When the jump of one solute Ge atom into a neighboring Ru vacancy in Ru [P63/mmc] (2.64 Å jump with fractional vector 0.33, 0.67, 0.5) is calculated with r2SCAN meta-GGA (remark: not checked against measurements), the saddle-point energy relative to the initial state is 0.57 eV.

When the jump of one solute Ru atom into a neighboring Rh vacancy in Rh [Fm-3m] (2.69 Å jump with fractional vector 0, 0.5, 0.5) is calculated with r2SCAN meta-GGA (remark: not checked against measurements; not relaxed in its magnetic state), the saddle-point energy relative to the initial state is 2.12 eV.

When a single Al self-diffusion hop by the vacancy mechanism in Al-Mo compound Al5Mo [R-3c, no. 167] (2.76 Å jump with fractional vector 0.32, 0.33, -0.09, from the 12c Al site to the 18e Al site) is calculated with DFT (PBEsol) (remark: not checked against measurements), the saddle-point energy relative to the initial state is 0.87 eV and the migration energy of the reverse jump, E_m,rev is 0.66 eV.

We ran r2SCAN meta-GGA on the jump of one solute Al atom into a neighboring Ir vacancy in Ir [Fm-3m] (2.72 Å jump with fractional vector 0, 0.5, 0.5) (remark: not checked against measurements) and found that its saddle-point energy relative to the initial state is 0.67 eV.

When the vacancy-mediated jump of one Sb solute atom into an adjacent vacant Ta site in elemental tantalum [Im-3m, no. 229] (2.86 Å jump with fractional vector 0.5, 0.5, 0.5) is calculated with DFT (PBEsol) (remark: not checked against measurements), the saddle-point energy relative to the initial state is 0.61 eV.

We ran RPBE on the vacancy-mediated jump of one Ag solute atom into an adjacent vacant Al site in aluminium [Fm-3m, no. 225] (2.83 Å jump with fractional vector 0, 0.5, 0.5) (remark: not checked against measurements) and found that its saddle-point energy relative to the initial state is 0.39 eV.

We ran r2SCAN meta-GGA on the vacancy-mediated jump of one Ti solute atom into an adjacent vacant Nb site in columbium [Im-3m, no. 229] (2.86 Å jump with fractional vector 0.5, 0.5, 0.5) (remark: not checked against measurements) and found that its saddle-point energy relative to the initial state is 0.61 eV.

When the jump of one host Al atom into a neighboring Al vacancy in Cu3Al [Pmmn] (3.63 Å jump with fractional vector -0.5, -0.5, -0.33, with the a axis shorter than b) is calculated with RPBE (remark: not checked against measurements), the saddle-point energy relative to the initial state is 2.71 eV.

When the jump of one host V atom into a neighboring V vacancy in VSi2 [P6222] (3.09 Å jump with fractional vector 0.5, 0, -0.33) is calculated with r2SCAN meta-GGA (remark: not checked against measurements; not relaxed in its magnetic state), the saddle-point energy relative to the initial state is 4.79 eV.

We ran r2SCAN meta-GGA on the jump of one solute Mo atom into a neighboring Au vacancy in Au [Fm-3m] (2.92 Å jump with fractional vector 0, 0.5, 0.5) (remark: not checked against measurements; sensitive to the k-points; not relaxed in its magnetic state; may depend on the cell's size) and found that its saddle-point energy relative to the initial state is 0.96 eV.

We ran r2SCAN meta-GGA on a single Si self-diffusion hop by the vacancy mechanism in hafnium monosilicide [Pnma, no. 62] (3.63 Å jump with fractional vector 0.5, 0, -0.22) (remark: not checked against measurements) and found that its saddle-point energy relative to the initial state is 3.53 eV.

When a single Al self-diffusion hop by the vacancy mechanism in Pt-Al compound Pt2Al3 [P-3m1, no. 164] (3.04 Å jump with fractional vector 0.33, 0.67, -0.35, from the 1a Al site to the 2d Al site) is calculated with DFT (PBEsol) (remark: not checked against measurements), the saddle-point energy relative to the initial state is 0.81 eV and the migration energy of the reverse jump, E_m,rev is 1.15 eV.